the reaction Cu(dmap)2* → Cu(dmap)* + dmap* on Al-terminated θ-CuAl2(001), dmap: 1-dimethylamino-2-propoxide; RPBE//rev-vdW-DF2 (remark: a bond is so stretched that an adsorbate may be little more than its pieces); activation barrier from the adsorbed reactant: 0.06 eV
(101) surface of α-cristobalite SiO2 with 4.9 Q³ silanols per nm², reaction O-InMe2* + N2O → O-InMe(OMe)* + N2 (oxidant's insertion; following O-H* + InMe3 → O-InMe2* + CH4; the grafted In is bonded to one O and one OH of the surface), 1.63 nm² supercell; HSE06-D3(BJ)//r2SCAN+rVV10 (remark: not checked against measurements); activation barrier (from the adsorbed state): 2.30 eV; transition-state energy (relative to the separated reactants): 2.06 eV; reverse barrier (from the adsorbed products): 4.94 eV; overall barrier (largest rise from any state to a later one, desorption included): 2.30 eV
an O vacancy near the interface of amorphous SiO2 on monolayer MoS2, 6.5 Å into the amorphous SiO2 from interface 2, at a site bonded to 2 Si; HSE06+D3(BJ) (remark: one site in one model); net spin moment (charge state +2): 0.00 μB; shortest distance across the vacancy, Si-Si (charge state +2): 3.39 Å
diamond-cubic Ge, Ta_Ge center, defect charge +1, off-center Ta resembling an interstitial next to a vacancy, scattering by free carriers excluded, 1e20 defects per cm³; HSE06 (partly with r2SCAN force constants) + T-matrix and Boltzmann transport (remark: the same calculation in r2SCAN missed its lab check on dopants that give free carriers; from a small supercell, whose images affect the defect strongly); lattice thermal conductivity at 300 K (with only the defect's mass change): 45.4 W/(m K); lattice thermal conductivity at 300 K (with only the defect's force-constant change): 33.9 W/(m K)
the aqueous cleavage of the Si-O bond of Si(CH3)(OH)2-OSiH3 (a cluster model of a low-k organosilicate) by H3PO4, no further explicit waters, etchant at 1 mol/L, direct path with no adduct; PBE0-D3(BJ)/SMD//B3LYP-D4 (remark: this method missed its lab check); Gibbs energy of the reactant complex relative to the separated reactants (25 °C): 3.0 kJ/mol; Gibbs energy of the transition state relative to the separated reactants (Si-O forms, Si-O breaks and H transfer, 25 °C): 97.5 kJ/mol; Gibbs energy of the product complex relative to the separated reactants (25 °C): 12.2 kJ/mol
short-circuit capacitor model of (001) ZrO2 in the monoclinic P21/c structure, contacted on both sides by IrO2(100) with O termination, 8 cation planes thick, clamped to the polar phase's lattice, twofold axis a along the polar phase's long axis, rutile IrO2 strained to fit the film, single domain; PBEsol with a finer k-mesh on r2SCAN+rVV10 geometries (remark: the same calculation in HSE06 missed its lab check; an electrode reconstructed); electron barrier (mean of both interfaces): 1.67 eV; hole barrier (mean of both interfaces): 1.96 eV
F on O's site in amorphous In-Ga-Zn oxide (In:Ga:Zn = 1:1:4), at an O site originally bonded to Zn at 1.91 Å, Zn at 1.95 Å, Zn at 1.96 Å, In at 2.18 Å; DFT (r2SCAN) (remark: a learned potential made the glass; not checked against measurements; one site in one model); Fermi level, counted upwards from the conduction band minimum, at which the ion takes two electrons and parts into a neutral O vacancy and a distant ion (charge +1): 0.90 eV
α-AlF3(01-12) at its fivefold site, ligand transfer F* + Zn(CH3)2 → CH3* + ZnF(CH3), which hands CH3 to a top Al atom (originally bonded to 5 F), 1.92 nm² cell; r2SCAN+rVV10; zero-point correction to the adsorption energy before reaction: 0.06 eV; zero-point correction to the reaction energy (from the separated reactants to the separated products): 0.00 eV
hexagonal La2O3, Sc_La center, N↑ − N↓ equivalent to 1 μB at q = +1 and 0 μB at q = 0; HISS (remark: such values missed their lab check); relaxation energy (charge +1, from the geometry of charge 0): 1.10 eV; Huang Rhys factor (charge +1, from the geometry of charge 0): 39; effective phonon energy (charge +1, along the +1/0 configuration coordinate): 24 meV; relaxation energy (charge 0, from the geometry of charge +1): 1.19 eV; Huang Rhys factor (charge 0, from the geometry of charge +1): 40; effective phonon energy (charge 0, along the +1/0 configuration coordinate): 25 meV
Ge vacancy (V_Ge) near the interface of a coherent Si0.5Ge0.5 film on Si(001), depth 2.1 Å in Si0.5Ge0.5 from interface 1, 4 Si nearest neighbours; hybrid DFT (HSE06) (remark: one site in one model; a nearby site is lower; a lower state of another sort isn't counted; not converged with the cell's size; this method missed its lab check); transition level above valence band of Si0.5Ge0.5 (-1/-2): 0.36 eV; transition level below conduction band of Si0.5Ge0.5 (-1/-2): 0.37 eV; transition level above valence band of Si (-1/-2): 0.88 eV; transition level below conduction band of Si (-1/-2): 0.25 eV
substitutional Ti on the Al site at the 180° domain wall lying in the (10-10) plane of wurtzite AlN, IDB* (zigzag) domain wall, total defect charge q = +1, one per 185 Å² of wall area; r2SCAN+rVV10; shortest bond of Ti (at its best place at the wall): 1.90 Å; Bader charge of Ti (at its best place at the wall): 2.06 e; shortest bond of Ti (in its preferred domain): 1.91 Å; Bader charge of Ti (in its preferred domain): 2.05 e
(0001)-oriented wurtzite Al0.67Sc0.33N between shorted (110)-oriented molybdenum electrodes, 8 cation planes thick, ordered alloy with zigzag chains of the rarer cation, bcc Mo strained to fit the film, abrupt single-domain model, with Al in place of the metal of the electrode's first plane at its top interface, polarized away from the top interface, at the interface that the polarization points toward; r2SCAN+rVV10 (remark: not checked against measurements; an electrode reconstructed); areal density of contacts from the film's Sc to the electrode's Mo: 18.1 per nm²; shortest length of contacts from the film's Sc to the electrode's Mo: 2.78 Å; mean length of contacts from the film's Sc to the electrode's Mo: 3.49 Å
fluorine interstitial in the subsurface region of ScSi(010) (Sc-terminated), axes c < a < b, the most weakly bound atom of an adsorbed layer of 10.3 F atoms/nm² (6 per cell), with the others left on the surface, most stable site up to 2.15 Å deep; rev-vdW-DF2 (remark: metastable, as a structure with another adatom moved lies lower); height of F above the clean surface's top atoms: 0.19 Å; distance from F to the nearest Sc: 1.81 Å; distance from F to the nearest other F of the layer: 2.73 Å; Bader charge of F: -0.71 e
O vacancy defect near the Si(110)–nitrided SiO2 interface, 3.4 Å into a-SiO2 from interface 1, 2 Si neighbors, E_F = E_VBM(Si), O2 molecule reference; hybrid DFT (HSE06) (remark: one site in one model; not checked against measurements); formation energy (charge +2): 6.95 eV; formation energy (charge +1): 7.00 eV; formation energy (charge 0): 5.55 eV
alpha-Al2O3, (C_Al + C_Al) complex, charge +3, spin 1/2, about C1 symmetry, nucleus: C with 3 O at 1.26 to 1.31 Å, part of the defect, 2.83 Å from the atom with the most spin; PBEsol on HSE06 geometries; isotropic ¹³C hyperfine coupling a: -0.32 MHz; axial ¹³C hyperfine coupling b (A∥ = a + 2b): 0.57 MHz; net spin on the atom (in its Voronoi cell): 0.000 electrons
rutile GeO2, Zn_i center, at the lowest point of the migration energy curve; DFT-PBEsol (remark: not checked against measurements); relaxation volume (charge +2, Fermi level at the valence band top): 17.0 Å³; relaxation volume (charge +2, Fermi level at the conduction band bottom): 33.5 Å³
Ga3AlP4 [P-43m], W on Ga's site, an ordered alloy; DD-RSH-CAM; distance from the W atom to its nearest neighbour, P (charge +1): 2.35 Å; displacement of the W atom from the lattice site (charge +1): 0.01 Å; distance from the W atom to its nearest neighbour, P (charge 0): 2.34 Å; displacement of the W atom from the lattice site (charge 0): 0.01 Å; distance from the W atom to its nearest neighbour, P (charge -1): 2.33 Å; displacement of the W atom from the lattice site (charge -1): 0.01 Å
Ir [Fm-3m], Rh_Ir center; RPBE on r2SCAN geometries (remark: not checked against measurements); solution energy (against bulk Rh): -0.08 eV
oxidation reaction between H2SO5(aq) and the silicon-carbon bond of Si(OH)F2-CH3 (cluster representation of a low-permittivity organosilicate), nonconcerted oxidation, 3 additional explicit H₂O, 1 M preformed etchant complex; PBE0-D3(BJ)/SMD//B3LYP-D4 (remark: this method missed its lab check); Gibbs energy of the reactant complex relative to the separated reactants (25 °C): 14.5 kJ/mol; Gibbs energy of the first transition state relative to the separated reactants (Si-O forms and 2 H transfers, 25 °C): 58.9 kJ/mol; Gibbs energy of the intermediate relative to the separated reactants (adduct, 25 °C): 58.4 kJ/mol; Gibbs energy of the second transition state relative to the separated reactants (C-O forms, Si-C breaks, O-O breaks and 2 H transfers, 25 °C): 123.2 kJ/mol; Gibbs energy of the product complex relative to the separated reactants (25 °C): -314.5 kJ/mol
initially unpassivated 4H-SiC(11-20) with 0.9 nm⁻² adsorbed S, 1.07 nm² surface cell; r2SCAN+rVV10 (remark: from a provisional projection); mean S-Si ICOHP (added S bonded to 1 C and 1 Si): -4.34 eV; mean S-Si bond order ICOBI (added S bonded to 1 C and 1 Si): 0.70; mean S-C ICOHP (added S bonded to 1 C and 1 Si): -7.63 eV; mean S-C bond order ICOBI (added S bonded to 1 C and 1 Si): 0.99
the gas-phase protolysis NiCl2 + (CH3)3CNH2 → Ni((CH3)3CNH)Cl + HCl; ωB97X-D3(BJ); Ni-N distance (new bond in the first product): 1.77 Å; Ni-N Mayer bond order (new bond in the first product): 1.08; Hirshfeld charge on the Ni in the first product: 0.34 e; H-Cl distance (new bond in the second product): 1.28 Å; H-Cl Mayer bond order (new bond in the second product): 0.99
rutile TiO2 [P42/mnm], Rh_Ti center, charge +2, spin 3/2, about C2 symmetry, nucleus: O with 3 Ti at 1.94 to 1.99 Å, 3.44 Å from the atom with the most spin, mean of 2 alike; r2SCAN on HSE06 geometries (remark: the ground state is unsure; in a test radical the isotropic part was over 25% off the all-electron value); isotropic ¹⁷O hyperfine coupling a: -2.20 MHz; axial ¹⁷O hyperfine coupling b (A∥ = a + 2b): -2.25 MHz
non-crystalline In–Ga–Zn oxide with [In]:[Ga]:[Zn] = 5:1:3, In atom (bonded to 5 O at 2.00 to 2.20 Å), no defects, quench #6; LAK on r2SCAN geometries (remark: such values missed their lab check, which had only other elements; a learned potential made the glass); quadrupole coupling C_Q of ¹¹⁵In: -190 MHz
NbP [I41md], freestanding (100) thin film (t = 1.84 nm), decomposed using atomic-sphere projections, conduction along [010] at 300 K, film of 11 atomic planes; DFT (r2SCAN) (remark: magnetic here, unlike the bulk, perhaps spuriously; functionals differ widely on its moments; very sensitive to the Fermi level); share of the ballistic conductance (layer 1 from the top, Nb/P): 17.4 %; share of the ballistic conductance (layer 2 from the top, Nb/P): 10.1 %; share of the ballistic conductance (layer 3 from the top, Nb/P): 9.2 %; share of the ballistic conductance (layer 4 from the top, Nb/P): 5.2 %; share of the ballistic conductance (layer 5 from the top, Nb/P): 5.9 %; share of the ballistic conductance (layer 6 from the top, Nb/P): 4.4 %
vacant O site near the boundary between non-crystalline ZrO2 and non-crystalline SiO2, within a-SiO2, 2.7 Å beyond interface 2, first shell of 2 Si; HISS (remark: one site in one model; not converged with the cell's size; the same calculation in HSE06 missed its lab check); effective correlation energy U (charge +1): -1.06 eV
S-covered Au(100) at a coverage of 17.8 S atoms/nm², starting from the clean surface, reaction H2S(g) → S(surface) + H2(g), 1.34 nm² surface cell; rev-vdW-DF2//r2SCAN+rVV10 (remark: r2SCAN+rVV10 missed its lab check; a rebuilt layer, which a real surface needn't reach); mean reaction energy (from zero up to this coverage): -0.08 eV
β-Si3N4(0001) surface with 6.0 NH2/nm² and 6.0 NH/nm², reaction N-WF3(NH2)2* + NH3 → N-WF2(NH2)3* + HF (co-reactant's ligand exchange; following N-H* + WF6 → N-WF5* + HF and then N-WF5* + NH3 → N-WF4(NH2)* + HF and then N-WF4(NH2)* + NH3 → N-WF3(NH2)2* + HF; the grafted W is bonded to one N of the surface; one surface proton has also moved), 1.50 nm² supercell; HSE06-D3(BJ)//r2SCAN+rVV10 (remark: r2SCAN+rVV10 missed its lab check on barriers; a higher saddle may lie on the way); transition-state energy (relative to the separated reactants): 0.45 eV; reverse barrier (from an intermediate): 0.76 eV
reaction Ru(Me-amd)* → Ru* + Me-amd* on Ru(10-15) precovered with 13.3 O per nm², 1.35 nm² cell, Me-amd: N,N'-dimethylacetamidinate; r2SCAN+rVV10//rev-vdW-DF2 (remark: the same calculation in rev-vdW-DF2 missed its lab check on clean surfaces' barriers; the layer rearranges into a higher form than its reference, and a lower one may exist; the search may have missed a lower arrangement of the layer; no saddle, and the path may rise further; the top lies below the separated reactants or products); energy of the proposed path's top above the separately adsorbed products: -0.07 eV
Ir3Ta [Pm-3m], (111) cleavage, L1₂-ordered; DFT (r2SCAN) (remark: this method missed its lab check; leaves out plastic flow and lattice trapping); Griffith mode-I fracture toughness (lowest over the crack front's directions): 1.89 MPa m^0.5; Griffith mode-I fracture toughness (highest over the crack front's directions): 1.90 MPa m^0.5
pristine bixbyite Y2O3(111), etch step *Y + *OH + HF(g) → *Y-F + H2O(g) (HF turning OH into H2O; once the site has reacted with 1 HF), 1.94 nm² surface cell; r2SCAN+rVV10 (remark: not checked against measurements); adsorption energy before reaction (negative if bound): -1.20 eV; reaction energy (from the separated reactants to the separated products): -0.57 eV; reaction energy (from the separated reactants to the adsorbed products, before desorption): -1.48 eV; desorption energy of the gaseous product: 0.92 eV
wurtzite AlN, Ni_Al center, charge -2, spin 1/2, about Cs symmetry, nucleus: N with 4 Al at 1.88 to 1.90 Å, 3.18 Å from the atom with the most spin; PBEsol on HSE06 geometries; isotropic ¹⁴N hyperfine coupling a: 3.07 MHz; axial ¹⁴N hyperfine coupling b (A∥ = a + 2b): 0.58 MHz; quadrupole coupling eQVzz/h of ¹⁴N: -0.07 MHz; net spin on the atom (in its Voronoi cell): 0.011 electrons
amorphous Ga2O3, Ga atom (bonded to 4 O; 3.99 Å from the defect) at an O vacancy holding two H (charge +2; as one H on metal and a hydroxyl; the missing O was bonded to 3 Ga; nearest metals Ga at 1.8 Å, Ga at 1.9 Å, Ga at 2.3 Å, Ga at 3.0 Å and Ga at 3.7 Å); DFT (r2SCAN) (remark: such values missed their lab check; a learned potential made the glass; the sign means little, as η is near 1); quadrupole coupling C_Q of ⁷¹Ga: -8.2 MHz; field-gradient asymmetry η: 0.92